Relaxed structures from a DFT study of interstitial H near the interface of SiO2 on Si(001)

They can include metastable forms and reference structures, such as a clean host or a free molecule. Learned potentials proposed many of the starting structures, and made any amorphous part.

A periodic cell (H7O86Si166, charge -1), relaxed in r2SCAN:
259
Lattice="12.1738 0 0 0 12.1738 0 -0.3008 0.1299 29.8115" pbc="T T T"
O 0.985 8.335 -0.003
O 5.992 6.08 0.095
Si 9.376 11.262 0.098
O 3.854 1.414 0.184
Si 2.485 8.953 0.38
Si 2.303 0.948 0.512
O 10.435 10.097 0.457
Si 5.341 1.961 0.637
Si 4.506 5.561 0.624
Si 7.492 6.612 0.641
Si 11.74 7.684 0.609
Si 7.135 10.57 0.616
Si 11.932 3.921 0.713
Si 9.581 3.293 0.864
O 9.901 0.296 1.028
Si 2.352 10.998 1.651
Si 3.538 7.349 1.811
Si 6.143 0.107 1.887
Si 1.143 2.447 1.931
Si 7.229 8.586 1.91
Si 10.925 9.442 1.901
Si 8.435 4.969 2.022
Si 12.119 5.879 1.968
Si 4.852 3.744 2.05
Si 9.682 1.412 2.205
Si 0.536 10.431 3.138
Si 4.201 11.581 3.119
Si 1.782 6.652 3.245
Si 5.348 8.018 3.224
Si 2.946 3.151 3.298
Si 9.057 9.104 3.314
Si 7.821 0.705 3.418
Si 11.604 1.798 3.434
Si 6.665 4.292 3.4
Si 10.265 5.563 3.373
Si 3.561 1.229 4.548
Si 1.139 8.562 4.526
Si 6.007 6.187 4.631
Si 4.77 9.819 4.607
Si 10.892 3.689 4.684
Si 2.381 4.926 4.708
Si 9.666 7.353 4.746
Si 8.453 10.973 4.653
Si -0.035 12.119 4.705
Si 7.216 2.49 4.781
Si 1.791 0.617 6.005
Si 5.342 1.842 6.013
Si 0.536 4.314 6.036
Si 4.215 5.538 6.03
Si 7.814 6.745 6.049
Si 11.535 7.982 6.007
Si 2.945 9.169 5.956
Si 6.606 10.379 6
Si 10.272 11.566 6.033
Si 9.077 3.081 6.07
Si 9.676 1.236 7.391
Si 1.151 2.461 7.36
Si 4.782 3.683 7.376
Si 8.436 4.91 7.405
Si -0.064 6.143 7.381
Si 3.575 7.364 7.367
Si 7.212 8.568 7.401
Si 10.885 9.765 7.409
Si 2.364 10.973 7.372
Si 5.991 12.201 7.374
Si 7.827 0.646 8.731
Si 11.5 1.864 8.738
Si 2.961 3.084 8.737
Si 10.277 5.528 8.742
Si 1.76 6.733 8.74
Si 4.175 11.58 8.745
Si 6.605 4.279 8.753
Si 5.394 7.947 8.762
Si 9.048 9.152 8.767
Si 0.535 10.4 8.752
Si -0.074 0.059 10.116
Si 3.56 1.251 10.094
Si 7.23 2.465 10.115
Si 10.897 3.697 10.103
Si 2.373 4.904 10.109
Si 5.986 6.098 10.13
Si 9.638 7.309 10.131
Si 1.122 8.551 10.088
Si 4.784 9.771 10.115
Si 8.436 11.004 10.099
Si 2.945 9.138 11.441
Si 1.743 0.665 11.488
Si 5.386 1.853 11.453
Si 9.061 3.106 11.467
Si 0.566 4.282 11.472
Si 4.168 5.498 11.522
Si 7.814 6.681 11.507
Si 11.477 7.926 11.459
Si 6.609 10.404 11.462
Si 10.259 11.632 11.457
Si 5.991 0.056 12.835
Si 9.673 1.301 12.829
Si -0.042 6.1 12.819
Si 7.183 8.552 12.786
Si 10.83 9.769 12.768
Si 2.326 10.957 12.77
Si 1.177 2.491 12.9
Si 4.796 3.643 12.865
Si 8.439 4.865 12.922
Si 3.522 7.348 12.857
Si 8.985 9.2 14.118
Si 0.495 10.32 14.099
Si 4.132 11.551 14.134
Si 7.822 0.754 14.176
Si 11.485 1.911 14.224
Si 10.347 5.505 14.199
Si 5.366 7.98 14.165
Si 3.031 3.024 14.307
Si 6.575 4.223 14.292
Si 1.728 6.696 14.262
Si 9.713 7.405 15.434
Si 8.36 11.063 15.443
Si -0.108 12.155 15.418
Si 5.97 6.168 15.493
Si 3.571 1.097 15.628
Si 2.477 4.901 15.639
Si 1.042 8.541 15.578
Si 4.771 9.781 15.555
Si 10.903 3.709 15.667
Si 7.144 2.393 15.777
Si 7.934 6.607 16.657
Si 10.272 11.443 16.723
Si 1.758 0.1 16.82
Si 2.832 9.348 16.831
Si 6.438 10.916 16.795
Si 8.873 3.565 16.946
Si 11.233 8.457 16.904
Si 5.518 1.028 16.993
Si 0.647 4.331 16.973
Si 4.306 5.577 17.026
O 8.276 5.081 17.13
O 10.732 9.964 17.252
O 2.314 10.818 17.323
H 4.798 4.344 17.711
O 0.318 5.761 17.669
H 10.028 0.16 17.888
O 7.85 7.65 17.904
O 1.231 0.752 18.214
O 1.023 3.333 18.205
O 3.089 8.423 18.17
O 6.883 10.163 18.196
O 11.291 7.848 18.411
O 9.187 3.143 18.49
Si 4.162 7.298 18.672
Si 7.047 8.681 18.85
Si 11.634 6.356 18.912
O 5.554 8.072 18.989
Si 1.559 2.078 19.069
O 10.278 5.508 19.076
Si 4.562 1.291 19.181
O 3.175 2.171 19.222
Si 9.623 4.164 19.699
O 4.244 11.972 19.765
O 5.617 2.046 20.135
O 3.716 6.689 20.126
O 0.359 6.377 20.226
O 7.874 8.805 20.222
O 0.783 1.968 20.479
O 10.792 3.424 20.495
O 8.356 4.563 20.577
H 2.103 10.901 20.599
O 6.031 5.655 20.791
Si 3.421 11.34 21.046
O 10.576 0.878 21.117
O 7.977 1.432 21.07
H 2.503 7.793 21.052
O 8.725 11.128 21.122
Si 11.527 2.199 21.219
Si 4.695 6.321 21.402
Si 6.509 1.952 21.483
Si 9.107 0.426 21.644
Si 7.176 4.858 21.636
Si 8.166 9.673 21.569
Si 0.577 6.974 21.717
O 1.856 7.96 21.746
O 4.24 10.101 21.678
O 6.585 3.422 22.11
O 3.272 0.325 22.173
H 9.397 6.522 22.238
O 5.054 7.684 22.178
O 11.487 7.83 22.177
O 3.962 5.225 22.333
O 6.744 9.778 22.323
O 5.795 0.975 22.573
O 9.243 9.075 22.582
Si 5.25 9.235 22.583
O 0.768 5.664 22.652
O 11.754 2.609 22.76
O 7.483 5.663 22.98
Si 4.284 1.097 23.17
O 3.857 2.65 23.151
O 9.966 4.521 23.164
O 9.034 0.529 23.257
Si 10.431 8.256 23.316
Si 3.846 4.198 23.584
Si 9.049 5.844 23.588
Si 10.956 3.508 23.876
Si 1.048 5.284 24.189
O 4.988 9.407 24.181
O 2.434 4.476 24.308
O 9.863 7.127 24.337
O 11.293 9.268 24.291
O 11.288 0.208 24.489
O 4.223 0.416 24.646
Si 9.842 0.919 24.593
O 5.02 4.454 24.671
O 10.094 2.493 24.796
O -0.108 4.301 24.755
O 1.126 6.656 25.031
O 1.686 11.973 24.981
O 4.849 7.025 25.102
O 8.557 5.206 25.157
Si 5.463 8.481 25.43
O 7.086 8.515 25.59
Si 0.215 12.161 25.634
Si 3.087 12.259 25.749
Si 5.013 5.589 25.823
O 9.027 0.401 25.867
Si 11.189 9.418 25.894
O 9.604 9.485 26.204
O -0.233 10.789 26.397
Si 1.125 7.385 26.465
O 2.28 8.525 26.464
O 0.332 1.35 26.554
Si 7.885 5.089 26.575
Si 8.073 9.269 26.637
O 2.932 1.387 26.713
O 6.373 5.703 26.665
O 11.893 8.165 26.677
O 3.343 10.999 26.726
O 3.754 5.27 26.782
O 4.837 8.945 26.86
O 7.427 10.745 26.868
O 7.582 3.56 27.092
Si 3.346 9.464 27.224
Si 8.258 12.097 27.176
Si 1.585 1.95 27.427
O 1.797 3.566 27.59
O 1.432 6.225 27.583
O 7.266 1.059 27.738
O 8.782 5.863 27.721
Si 2.526 5.024 27.786
O 8.139 8.451 28.032
Si 7.325 2.567 28.324
O 9.321 11.771 28.357
Si 8.757 7.123 28.743
O 3.038 9.365 28.82
O 1.3 1.243 28.866
H -0.13 4.293 29.12
O 5.927 2.678 29.184
H 6.035 10.484 29.193
O 8.577 2.808 29.324
O 3.175 5.156 29.274
O 10.277 7.426 29.309

A periodic cell (H7O86Si166, net moment 1 μB), relaxed in r2SCAN:
259
Lattice="12.1738 0 0 0 12.1738 0 -0.3008 0.1299 29.8115" pbc="T T T"
O 0.961 8.32 0.005
O 5.971 6.057 0.104
Si 9.364 11.241 0.11
O 3.819 1.385 0.213
Si 2.457 8.943 0.399
Si 2.269 0.92 0.534
O 10.423 10.079 0.476
Si 4.479 5.54 0.626
Si 11.72 7.665 0.621
Si 7.12 10.558 0.628
Si 5.301 1.922 0.685
Si 11.913 3.904 0.728
Si 7.463 6.6 0.66
Si 9.563 3.278 0.886
O 9.888 0.291 1.019
Si 2.329 10.977 1.684
Si 3.521 7.333 1.819
Si 6.123 0.077 1.919
Si 1.123 2.432 1.948
Si 7.211 8.577 1.925
Si 10.91 9.423 1.92
Si 8.42 4.958 2.035
Si 12.106 5.863 1.983
Si 4.827 3.731 2.069
Si 9.668 1.39 2.214
Si 4.183 11.559 3.143
Si 5.332 8.004 3.234
Si 0.521 10.411 3.161
Si 2.926 3.137 3.314
Si 1.77 6.638 3.256
Si 9.044 9.088 3.328
Si 7.811 0.687 3.432
Si 11.588 1.782 3.447
Si 6.649 4.281 3.409
Si 10.253 5.552 3.386
Si 1.136 8.549 4.546
Si 3.556 1.218 4.564
Si 6.002 6.178 4.643
Si 4.764 9.802 4.626
Si 10.886 3.678 4.696
Si 2.373 4.916 4.723
Si 8.451 10.96 4.669
Si -0.04 12.108 4.721
Si 7.213 2.48 4.789
Si 9.662 7.343 4.76
Si 1.788 0.609 6.018
Si 5.341 1.837 6.023
Si 0.532 4.307 6.049
Si 4.212 5.53 6.04
Si 11.533 7.972 6.021
Si 2.943 9.159 5.973
Si 6.604 10.37 6.012
Si 10.27 11.558 6.046
Si 9.074 3.073 6.079
Si 7.811 6.738 6.06
Si 9.682 1.231 7.399
Si 1.155 2.455 7.372
Si 4.789 3.68 7.386
Si 8.442 4.906 7.414
Si -0.06 6.137 7.395
Si 3.582 7.358 7.381
Si 7.219 8.565 7.413
Si 10.891 9.759 7.42
Si 2.371 10.969 7.385
Si 5.998 12.199 7.382
Si 7.836 0.644 8.735
Si 11.506 1.863 8.746
Si 2.971 3.082 8.744
Si 6.617 4.277 8.761
Si 10.283 5.525 8.752
Si 1.769 6.73 8.751
Si 5.403 7.945 8.774
Si 9.054 9.153 8.778
Si 0.539 10.401 8.761
Si 4.183 11.582 8.752
Si -0.062 0.061 10.122
Si 3.579 1.255 10.102
Si 7.253 2.466 10.117
Si 10.911 3.698 10.112
Si 2.39 4.904 10.117
Si 6.007 6.099 10.135
Si 9.65 7.31 10.136
Si 1.138 8.554 10.093
Si 4.802 9.777 10.122
Si 8.451 11.01 10.107
Si 2.958 9.148 11.446
Si 1.758 0.675 11.485
Si 5.418 1.855 11.451
Si 9.081 3.112 11.479
Si 0.585 4.285 11.48
Si 4.196 5.496 11.528
Si 7.833 6.684 11.521
Si 11.49 7.932 11.462
Si 6.624 10.414 11.471
Si 10.269 11.649 11.467
Si 6.023 0.07 12.846
Si 9.701 1.318 12.85
Si -0.016 6.112 12.816
Si 3.55 7.354 12.846
Si 7.202 8.562 12.787
Si 10.844 9.78 12.76
Si 2.351 10.977 12.77
Si 1.203 2.495 12.902
Si 4.849 3.645 12.861
Si 8.468 4.872 12.935
Si 9.002 9.218 14.127
Si 0.505 10.346 14.084
Si 4.156 11.57 14.136
Si 7.848 0.778 14.195
Si 11.515 1.951 14.243
Si 10.384 5.512 14.222
Si 5.384 7.997 14.173
Si 3.087 3.014 14.282
Si 6.621 4.223 14.321
Si 1.761 6.695 14.261
Si 9.743 7.424 15.428
Si -0.09 12.177 15.413
Si 5.995 6.182 15.483
Si 1.069 8.562 15.534
Si 8.382 11.079 15.452
Si 3.616 1.115 15.638
Si 2.555 4.886 15.595
Si 4.787 9.802 15.553
Si 10.957 3.749 15.708
Si 7.221 2.415 15.823
Si 7.962 6.619 16.674
Si 10.296 11.47 16.733
Si 1.781 0.133 16.805
Si 2.835 9.378 16.823
Si 6.45 10.948 16.801
Si 11.273 8.493 16.891
Si 5.562 1.065 17.02
Si 0.749 4.365 16.974
Si 4.339 5.586 17.03
Si 8.959 3.598 17.064
O 8.26 5.087 17.094
O 10.763 9.987 17.254
O 2.326 10.846 17.319
O 0.637 5.877 17.581
H 4.839 4.36 17.719
H 10.053 0.184 17.899
O 7.856 7.665 17.913
O 1.244 0.806 18.179
O 1.082 3.396 18.241
O 3.071 8.44 18.151
O 6.885 10.179 18.195
O 11.409 7.86 18.374
O 9.314 3.209 18.555
O 10.536 5.352 18.602
Si 4.137 7.315 18.666
Si 11.788 6.337 18.768
Si 7.025 8.694 18.838
O 5.532 8.089 18.959
Si 1.582 2.103 19.077
Si 4.606 1.329 19.219
O 3.201 2.174 19.234
Si 9.77 4.435 19.813
O 4.314 11.996 19.794
O 3.674 6.752 20.134
O 5.617 2.111 20.202
O 8.154 4.492 20.239
O 0.407 6.322 20.156
O 7.819 8.814 20.229
O 0.818 1.926 20.486
O 10.826 3.362 20.459
H 2.114 10.996 20.573
H 10.077 5.525 20.821
O 5.979 5.723 20.793
Si 3.44 11.381 21.046
O 7.99 1.467 21.107
H 2.398 7.903 21.068
O 8.695 11.139 21.134
O 10.596 0.833 21.163
Si 11.54 2.172 21.191
Si 7.21 4.896 21.447
Si 4.641 6.362 21.407
Si 6.545 2.035 21.527
Si 0.506 6.933 21.644
Si 8.102 9.698 21.559
Si 9.105 0.436 21.655
O 4.183 10.095 21.687
O 1.738 7.974 21.765
O 11.338 7.737 22.019
O 6.658 3.524 22.143
O 3.325 0.35 22.189
O 5.015 7.698 22.225
O 3.916 5.25 22.322
O 6.693 9.814 22.332
O 5.84 1.071 22.642
O 0.69 5.675 22.648
O 9.164 9.032 22.557
Si 5.205 9.257 22.601
O 11.773 2.591 22.75
O 7.786 5.82 22.662
Si 4.312 1.133 23.196
O 3.853 2.676 23.163
O 9.904 4.459 23.21
Si 10.383 8.219 23.207
O 9.006 0.51 23.275
Si 3.817 4.223 23.57
Si 8.928 5.607 23.784
Si 10.979 3.454 23.863
O 9.761 6.969 24.038
Si 1.016 5.293 24.173
O 11.26 9.113 24.248
O 4.957 9.429 24.205
O 2.397 4.482 24.283
O 11.271 0.172 24.472
Si 9.831 0.892 24.596
O 4.218 0.44 24.669
O -0.142 4.311 24.747
O 4.99 4.503 24.663
O 10.107 2.467 24.801
O 1.109 6.646 25.042
O 1.674 11.964 24.964
O 4.779 7.042 25.13
O 8.312 5.135 25.206
Si 5.409 8.494 25.451
O 7.036 8.477 25.613
Si 0.199 12.118 25.613
Si 3.067 12.259 25.747
Si 4.909 5.603 25.845
Si 11.153 9.35 25.85
O 9.032 0.398 25.891
O 9.56 9.41 26.118
O -0.256 10.715 26.324
Si 1.087 7.354 26.486
O 2.229 8.504 26.516
O 0.293 1.283 26.572
Si 8.043 9.25 26.628
O 2.891 1.377 26.723
Si 7.722 5.07 26.695
O 11.831 8.108 26.663
O 3.295 10.991 26.724
O 3.639 5.242 26.76
O 6.238 5.707 26.75
O 7.419 10.732 26.844
O 4.794 8.953 26.885
O 7.47 3.542 27.16
Si 3.3 9.466 27.247
Si 8.254 12.075 27.184
Si 1.538 1.907 27.446
O 1.727 3.528 27.619
O 1.355 6.191 27.609
O 8.71 5.874 27.713
O 7.258 1.026 27.765
Si 2.449 4.989 27.807
O 8.141 8.462 28.038
Si 7.285 2.517 28.383
O 9.311 11.72 28.36
Si 8.725 7.129 28.767
O 3.008 9.382 28.845
O 1.267 1.197 28.885
H -0.159 4.276 29.133
O 5.894 2.622 29.233
H 6.024 10.474 29.202
O 8.557 2.795 29.341
O 3.147 5.136 29.273
O 10.253 7.399 29.319

A periodic cell (H7O86Si166, net moment 1 μB), relaxed in r2SCAN:
259
Lattice="12.1738 0 0 0 12.1738 0 -0.3008 0.1299 29.8115" pbc="T T T"
O 5.986 6.058 0.08
Si 9.367 11.238 0.117
O 3.816 1.388 0.187
Si 2.465 8.944 0.415
Si 2.27 0.918 0.542
O 10.43 10.081 0.473
Si 4.499 5.548 0.638
Si 11.738 7.667 0.628
Si 7.122 10.56 0.633
Si 5.294 1.918 0.69
Si 11.919 3.901 0.731
Si 7.472 6.6 0.667
Si 9.57 3.279 0.889
O 9.892 0.308 0.991
Si 2.33 10.978 1.684
Si 3.531 7.334 1.823
Si 6.121 0.079 1.921
Si 1.129 2.43 1.95
Si 7.217 8.577 1.924
Si 10.921 9.422 1.921
Si 8.425 4.956 2.036
Si 12.114 5.861 1.979
Si 4.832 3.731 2.067
Si 9.673 1.389 2.21
Si 4.183 11.557 3.146
Si 5.339 8.003 3.238
Si 0.523 10.412 3.165
Si 2.931 3.136 3.315
Si 1.774 6.636 3.257
Si 9.051 9.085 3.327
Si 7.817 0.685 3.429
Si 11.591 1.778 3.447
Si 6.653 4.279 3.411
Si 10.261 5.549 3.386
Si 1.136 8.545 4.544
Si 3.557 1.217 4.566
Si 6.004 6.176 4.645
Si 4.766 9.8 4.628
Si 10.89 3.674 4.696
Si 2.376 4.914 4.724
Si 8.453 10.957 4.667
Si -0.038 12.107 4.724
Si 7.218 2.477 4.789
Si 9.664 7.339 4.76
Si 1.791 0.608 6.021
Si 5.345 1.831 6.024
Si 4.212 5.528 6.042
Si 11.534 7.968 6.022
Si 2.943 9.153 5.974
Si 6.607 10.365 6.013
Si 10.271 11.553 6.049
Si 9.076 3.069 6.082
Si 0.534 4.303 6.052
Si 7.812 6.732 6.062
Si 9.68 1.225 7.402
Si 1.156 2.453 7.374
Si 4.789 3.676 7.38
Si 8.441 4.901 7.415
Si -0.06 6.135 7.395
Si 3.58 7.354 7.379
Si 7.216 8.557 7.41
Si 10.891 9.753 7.423
Si 2.372 10.964 7.381
Si 6.001 12.192 7.379
Si 7.834 0.635 8.741
Si 2.971 3.079 8.745
Si 4.187 11.573 8.749
Si 11.505 1.854 8.75
Si 6.611 4.271 8.76
Si 10.282 5.52 8.752
Si 1.766 6.728 8.752
Si 5.4 7.938 8.771
Si 9.052 9.143 8.777
Si 0.546 10.392 8.762
Si -0.064 0.05 10.126
Si 3.578 1.247 10.098
Si 7.244 2.459 10.12
Si 10.909 3.693 10.111
Si 2.388 4.903 10.12
Si 5.998 6.093 10.138
Si 9.648 7.303 10.14
Si 1.141 8.55 10.104
Si 4.801 9.768 10.125
Si 8.445 10.993 10.112
Si 1.763 0.66 11.483
Si 5.406 1.846 11.455
Si 9.073 3.103 11.469
Si 0.579 4.28 11.474
Si 4.187 5.495 11.532
Si 7.822 6.68 11.514
Si 11.489 7.929 11.46
Si 2.97 9.138 11.456
Si 6.622 10.395 11.479
Si 10.268 11.621 11.465
Si 6.009 0.055 12.843
Si 9.69 1.298 12.825
Si -0.018 6.11 12.811
Si 7.199 8.543 12.806
Si 10.838 9.761 12.784
Si 2.348 10.965 12.777
Si 1.205 2.487 12.888
Si 4.828 3.637 12.861
Si 8.458 4.867 12.922
Si 3.563 7.349 12.871
Si 8.997 9.188 14.148
Si 0.509 10.332 14.095
Si 4.152 11.556 14.149
Si 7.846 0.747 14.182
Si 11.517 1.897 14.206
Si 10.364 5.529 14.188
Si 5.402 7.967 14.209
Si 3.064 3.013 14.294
Si 6.605 4.218 14.301
Si 1.752 6.714 14.252
Si -0.095 12.157 15.427
Si 6.015 6.139 15.537
Si 9.731 7.395 15.478
Si 8.375 11.063 15.455
Si 3.592 1.11 15.646
Si 10.953 3.722 15.605
Si 2.529 4.911 15.59
Si 1.065 8.561 15.566
Si 4.784 9.787 15.576
Si 7.181 2.388 15.785
Si 7.981 6.548 16.716
Si 10.284 11.447 16.73
Si 1.769 0.11 16.821
Si 2.833 9.379 16.835
Si 6.452 10.923 16.802
Si 8.963 3.532 16.89
Si 0.696 4.357 16.883
Si 11.271 8.488 16.9
Si 5.546 1.047 17.015
Si 4.31 5.575 17.037
O 8.394 5.043 17.288
O 10.745 9.976 17.295
O 2.321 10.84 17.371
O 0.405 5.797 17.603
H 4.768 4.364 17.788
H 10.041 0.164 17.899
O 7.855 7.577 17.984
O 1.229 0.776 18.227
O 1.042 3.39 18.166
O 3.061 8.45 18.188
O 6.911 10.141 18.197
O 11.392 7.885 18.429
O 9.424 3.09 18.457
Si 4.129 7.316 18.657
Si 7.027 8.66 18.839
Si 11.798 6.403 18.863
Si 1.557 2.13 19.011
O 5.528 8.076 18.998
O 10.47 5.518 19.141
Si 4.582 1.365 19.193
O 3.152 2.192 19.287
Si 9.595 4.259 19.536
O 4.332 12.041 19.82
O 3.672 6.745 20.139
O 5.579 2.18 20.194
O 0.537 6.391 20.182
O 7.821 8.798 20.245
O 0.664 2.122 20.392
O 8.308 4.697 20.355
H 2.131 11.004 20.566
O 10.54 3.549 20.807
O 6 5.735 20.823
Si 3.453 11.402 21.044
O 10.533 0.916 21.106
O 7.951 1.45 21.052
Si 11.507 2.181 21.248
H 2.397 8.099 21.171
O 8.726 11.126 21.175
Si 4.632 6.386 21.402
Si 6.509 2.034 21.498
Si 7.208 4.942 21.506
Si 8.106 9.677 21.565
Si 9.059 0.442 21.651
H 10.303 4.051 21.664
Si 0.578 6.962 21.688
O 4.194 10.118 21.695
O 1.793 7.997 21.913
O 11.343 7.689 22.006
O 6.744 3.518 22.112
O 3.301 0.366 22.195
O 5.033 7.714 22.22
O 3.926 5.263 22.323
O 6.708 9.827 22.348
O 5.826 1.083 22.625
O 9.173 8.993 22.552
Si 5.213 9.273 22.61
O 0.697 5.665 22.659
O 7.817 5.825 22.722
O 11.773 2.623 22.773
O 3.862 2.694 23.146
O 9.982 4.481 23.143
Si 4.298 1.143 23.197
Si 10.415 8.223 23.206
O 9.019 0.601 23.259
Si 3.832 4.238 23.572
Si 8.972 5.616 23.83
Si 11.012 3.468 23.945
O 9.823 6.957 24.05
Si 1.051 5.325 24.195
O 11.295 9.128 24.221
O 4.957 9.44 24.207
O 2.408 4.483 24.288
O 11.284 0.237 24.456
Si 9.829 0.913 24.616
O 5.018 4.516 24.64
O 4.223 0.455 24.664
O 10.089 2.505 24.822
O -0.125 4.35 24.784
O 1.135 6.691 25.021
O 1.682 11.977 24.959
O 4.784 7.05 25.123
O 8.435 5.053 25.227
Si 5.418 8.501 25.454
O 7.048 8.478 25.583
Si 0.21 12.15 25.61
Si 4.943 5.612 25.837
Si 11.165 9.364 25.834
Si 3.076 12.268 25.755
O 9.032 0.395 25.884
O 9.568 9.401 26.059
O 11.902 10.746 26.293
Si 1.121 7.385 26.487
O 2.255 8.534 26.499
O 0.307 1.319 26.552
O 11.856 8.129 26.637
Si 8.057 9.241 26.611
O 2.899 1.391 26.713
Si 7.772 5.047 26.716
O 6.31 5.729 26.674
O 3.32 11 26.715
O 3.687 5.231 26.755
O 7.435 10.725 26.811
O 4.815 8.961 26.886
O 7.465 3.531 27.157
Si 8.255 12.065 27.195
Si 3.324 9.48 27.265
Si 1.554 1.923 27.46
O 1.75 3.545 27.596
O 1.395 6.198 27.569
O 7.262 1.025 27.745
O 8.75 5.866 27.712
Si 2.487 4.997 27.809
O 8.169 8.441 28.002
Si 7.284 2.507 28.397
O 9.317 11.702 28.351
Si 8.748 7.127 28.782
O 3.019 9.387 28.846
O 1.27 1.198 28.875
H -0.156 4.269 29.131
O 5.887 2.61 29.221
H 6.047 10.481 29.191
O 8.563 2.797 29.329
O 3.17 5.152 29.264
O 10.278 7.411 29.3
O 0.676 8.446 29.795
